Compound & Symmetry & Theory & Bulk modulus [GPa] \\
\hline
LiCaAlF6 & P-31c & SCAN & 81 \\